{"formula": "NaLi2CrO4", "sg": "I-42m, tetragonal", "case": "Mg atom occupying a Na lattice site, 1 in 4", "xc": "DFT-PBEsol", "density of electronic states g(E) within roughly 0.4 eV on either side of the Fermi level [states/eV per atom]": 0.312, "spin polarisation of the electronic states near the Fermi level [%]": 99.44, "net spin magnetization integrated over the cell [Bohr magnetons]": 5, "maximum local spin moment [Bohr magnetons]": 1.133}
{"formula": "L12 Ni3Fe", "sg": "Pm-3m, cubic", "case": "Ta atom occupying a Ni lattice site, 1 in 24", "xc": "DFT-PBEsol", "density of electronic states g(E) within roughly 0.4 eV on either side of the Fermi level [states/eV per atom]": 0.915, "spin polarisation of the electronic states near the Fermi level [%]": -54.86, "maximum local spin moment [Bohr magnetons]": 2.858}
{"formula": "Mo3Al2C", "sg": "P4_132, cubic", "case": "Hg atom occupying an Al lattice site, 1 in 8", "xc": "OFR2", "density of electronic states g(E) within roughly 0.4 eV on either side of the Fermi level [states/eV per atom]": 0.634}
{"formula": "beta-Ti3Au", "sg": "Pm-3n, cubic", "case": "Ca atom occupying a Ti lattice site, 1 in 24", "xc": "DFT (LDA)", "density of electronic states g(E) within roughly 0.4 eV on either side of the Fermi level [states/eV per atom]": 1.232}
{"formula": "ScTi2Ir9", "sg": "P4/mmm", "xc": "WC", "density of electronic states g(E) within roughly 0.4 eV on either side of the Fermi level [states/eV per atom]": 0.845}
{"formula": "Mg14MnGa", "sg": "P-6m2, hexagonal", "xc": "DFT-PBEsol", "density of electronic states g(E) within roughly 0.4 eV on either side of the Fermi level [states/eV per atom]": 0.453, "spin polarisation of the electronic states near the Fermi level [%]": -23.07, "maximum local spin moment [Bohr magnetons]": 3.842}
{"formula": "AlNbCN", "sg": "P3m1, trigonal", "case": "Mo atom occupying a Nb lattice site (next to 1 C and 4 N), 1 in 12", "xc": "HSEsol", "density of electronic states g(E) within roughly 0.4 eV on either side of the Fermi level [states/eV per atom]": 0.129}
{"formula": "WAlO4", "sg": "Cmmm, orthorhombic", "case": "La atom occupying a W lattice site, 1 in 4", "xc": "DFT (LDA)", "remark": "doubtful: the average over energy may be far from the value at the Fermi level itself, and can even change the other way", "density of electronic states g(E) within roughly 0.4 eV on either side of the Fermi level [states/eV per atom]": 0.124}
{"formula": "La2Co2GeSi", "sg": "P4mm", "case": "As substituting for Ge, 1 in 4", "xc": "DFT (r2SCAN)", "density of electronic states g(E) within roughly 0.4 eV on either side of the Fermi level [states/eV per atom]": 0.629, "spin polarisation of the electronic states near the Fermi level [%]": 5.99, "net spin magnetization integrated over the cell [Bohr magnetons]": 4.279, "maximum local spin moment [Bohr magnetons]": 0.817}
{"formula": "MgCu5Ga2", "sg": "P4/mmm, tetragonal", "case": "neutral Cu-on-Ga antisite (8-fold site), 32-atom cell", "xc": "hybrid DFT (HSE06)", "density of electronic states g(E) within roughly 0.4 eV on either side of the Fermi level [states/eV per atom]": 0.225}
{"formula": "YMo2Si2C", "sg": "P4/mmm, tetragonal", "case": "Ga atom occupying a Si lattice site, 1 in 16", "xc": "DFT (LDA)", "density of electronic states g(E) within roughly 0.4 eV on either side of the Fermi level [states/eV per atom]": 0.539}
{"formula": "Cs2AgPbCl6", "sg": "I4/m", "case": "S substituting for Cl (site 1 of 2), 1 in 18", "xc": "DFT (r2SCAN)", "density of electronic states g(E) within roughly 0.4 eV on either side of the Fermi level [states/eV per atom]": 0.282}
{"formula": "Mg4NiRhCo2Sb4", "sg": "I222, orthorhombic", "xc": "HISS", "density of electronic states g(E) within roughly 0.4 eV on either side of the Fermi level [states/eV per atom]": 0.250, "spin polarisation of the electronic states near the Fermi level [%]": 1.80, "maximum local spin moment [Bohr magnetons]": 1.747}
{"formula": "NbRu3Co2Al4", "sg": "P4mm, tetragonal", "xc": "DFT (r2SCAN)", "density of electronic states g(E) within roughly 0.4 eV on either side of the Fermi level [states/eV per atom]": 0.554}
{"formula": "TaNbN2", "sg": "P3m1, trigonal", "case": "Sn atom occupying a Nb lattice site (site 1 of 4), 8.33% Sn", "xc": "DFT-PBEsol", "density of electronic states g(E) within roughly 0.4 eV on either side of the Fermi level [states/eV per atom]": 0.227}
{"formula": "Zr2TiN2", "sg": "C2/m, monoclinic", "case": "neutral N vacancy defect (next to 2 Ti and 4 Zr), 30-atom cell", "xc": "DFT (r2SCAN)", "density of electronic states g(E) within roughly 0.4 eV on either side of the Fermi level [states/eV per atom]": 0.459}
{"formula": "CaAg11Zn", "sg": "P-1", "case": "neutral Ag vacancy (next to 9 Ag, 2 Ca and 1 Zn), 26-atom cell", "xc": "hybrid DFT (HSE06)", "density of electronic states g(E) within roughly 0.4 eV on either side of the Fermi level [states/eV per atom]": 0.271}
{"formula": "Pt2Si3", "sg": "P6_3/mmc, hexagonal", "xc": "hybrid DFT (HSE06)", "density of electronic states g(E) within roughly 0.4 eV on either side of the Fermi level [states/eV per atom]": 0.218}
{"formula": "ScHfRhZn", "sg": "F-43m, cubic", "xc": "HSE03", "density of electronic states g(E) within roughly 0.4 eV on either side of the Fermi level [states/eV per atom]": 0.483}
{"formula": "SnSi3C2Ge2", "sg": "Fmm2, orthorhombic", "xc": "hybrid DFT (HSE06)", "remark": "doubtful", "density of electronic states g(E) within roughly 0.4 eV on either side of the Fermi level [states/eV per atom]": 0.205}
{"formula": "MgPdAuZn5", "sg": "C2/m, monoclinic", "xc": "DFT-PBEsol", "density of electronic states g(E) within roughly 0.4 eV on either side of the Fermi level [states/eV per atom]": 0.302}
{"formula": "Mg6VFeO8", "sg": "P4/mmm, tetragonal", "xc": "DFT-PBEsol", "density of electronic states g(E) within roughly 0.4 eV on either side of the Fermi level [states/eV per atom]": 0.293, "spin polarisation of the electronic states near the Fermi level [%]": -12.33, "maximum local spin moment [Bohr magnetons]": 3.190}
{"formula": "NbMoW2", "sg": "Imm2, orthorhombic", "xc": "DFT-PBEsol", "density of electronic states g(E) within roughly 0.4 eV on either side of the Fermi level [states/eV per atom]": 0.449, "G_VRH [GPa]": 124.1, "isotropic Young's modulus in the Voigt–Reuss–Hill (VRH) scheme [GPa]": 323.8, "highest phonon frequency at q = 0 for the cell used in the calculation [cm⁻¹]": 266.0, "energy relative to the composition-weighted average of NbMo3 and NbW3 in their Immm forms [meV/atom]": 9.262, "Poisson's ratio (Voigt–Reuss–Hill average)": 0.304}
{"formula": "SrMg2Au", "sg": "Cmcm, orthorhombic", "case": "La atom occupying a Sr lattice site, 1 in 8", "xc": "SOGGA11", "density of electronic states g(E) within roughly 0.4 eV on either side of the Fermi level [states/eV per atom]": 0.583}
{"formula": "MnCoB2", "sg": "Pmc2_1, orthorhombic", "case": "neutral Mn-on-Co antisite, 32-atom cell", "xc": "DFT-PBEsol", "density of electronic states g(E) within roughly 0.4 eV on either side of the Fermi level [states/eV per atom]": 0.683, "spin polarisation of the electronic states near the Fermi level [%]": -21.80, "net spin magnetization integrated over the cell [Bohr magnetons]": 17, "maximum local spin moment [Bohr magnetons]": 1.767}
{"formula": "NbNiSn", "sg": "P6_3/mmc, hexagonal", "case": "Sb atom occupying a Sn lattice site, 1 in 12", "xc": "optB88-vdW", "density of electronic states g(E) within roughly 0.4 eV on either side of the Fermi level [states/eV per atom]": 0.893}
{"formula": "BaPdZnAl", "sg": "R3m, rhombohedral", "case": "neutral Pd-on-Zn antisite, 32-atom cell", "xc": "MS1", "density of electronic states g(E) within roughly 0.4 eV on either side of the Fermi level [states/eV per atom]": 0.613}
{"formula": "Mg2YAu", "sg": "F-43m", "xc": "optPBE-vdW", "density of electronic states g(E) within roughly 0.4 eV on either side of the Fermi level [states/eV per atom]": 0.545}
{"formula": "Ba2CuZnO4", "sg": "P4/mmm, tetragonal", "xc": "r2SCAN+SOC", "density of electronic states g(E) within roughly 0.4 eV on either side of the Fermi level [states/eV per atom]": 0.095}
{"formula": "Ce4Rh12Si", "sg": "Im-3m", "case": "neutral Ce vacancy, 34-atom cell", "xc": "DFT-PBEsol", "density of electronic states g(E) within roughly 0.4 eV on either side of the Fermi level [states/eV per atom]": 1.037}
{"formula": "Zn2SnAs3", "sg": "Cc, monoclinic", "case": "neutral Zn vacancy defect (site 1 of 2), 36-atom cell", "xc": "DFT (r2SCAN)", "density of electronic states g(E) within roughly 0.4 eV on either side of the Fermi level [states/eV per atom]": 0.248}
{"formula": "Ba2CaIn2Sb4", "sg": "C2/m, monoclinic", "case": "neutral Ba vacancy defect, 36-atom cell", "xc": "hybrid DFT (HSE06)", "density of electronic states g(E) within roughly 0.4 eV on either side of the Fermi level [states/eV per atom]": 0.157}